Calculated properties

* HfO2 [Pca21], F on O's site, charge 0, spin 1/2, on the O site with 3 Hf at a mean 2.10 Å, about C1 symmetry, nucleus: O with 3 Hf at 2.03 to 2.17 Å, 2.17 Å from the atom with the most spin: r2SCAN on HSE06 geometries (remark: this charge is never the stable one; the electron may be partly the host's own) quadrupole coupling eQVzz/h of ¹⁷O 1.78 MHz, net spin on the atom (in its Voronoi cell) 0.069 electrons
* alpha-quartz silicon dioxide, Si-site Au, charge -2, spin 1/2, about C1 symmetry, nucleus: O with 1 Si at 1.56 Å and 1 Au at 2.22 Å, 2.22 Å from the atom with the most spin: DD-PBE0 on HSE06 geometries (remark: the sign means little, as η is near 1) quadrupole coupling eQVzz/h of ¹⁷O -3.95 MHz
* α-aluminium oxide, Al-site Ge neighboring an Al vacancy, charge 0, spin 1, about C1 symmetry, nucleus: O with 4 Al at 1.86 to 2.04 Å, 2.3 Å from the atom with the most spin, mean of 2 alike: r2SCAN on HSE06 geometries (remark: the ground state is unsure) quadrupole coupling eQVzz/h of ¹⁷O 3.16 MHz, net spin on the atom (in its Voronoi cell) 0.135 electrons